Computed values

Ti3Ga5 (Cmcm) by r²SCAN -> mean atoms-in-molecules (AIM) basin volume for Ti 11.4 Å3, mean atoms-in-molecules (AIM) basin volume for Ga 17.9 Å3
MnCoRuGe (F-43m) by r²SCAN -> ⟨q_Bader⟩(Mn) 0.71 e, ⟨q_Bader⟩(Co) -0.03 e, ⟨q_Bader⟩(Ru) -0.74 e, ⟨q_Bader⟩(Ge) 0.06 e
ScIn(BO3)2 (R-3) by r²SCAN -> me* (DOS) 0.73 m_e, NC (300 K) 1.6e+19 cm^-3, ΔE to next CB 0.59 eV, mh 1.7 m_e, density-of-states mass md* for holes 4.3 m_e, valence band effective density of states Nv at room temperature 2.3e+20 cm^-3
TlSr(CO3)2 (C2/c) by r²SCAN -> reflectivity at 450 nm 11 %, reflectivity at 550 nm 5 %, reflectivity at 633 nm 11 %, reflectivity at 650 nm 11 %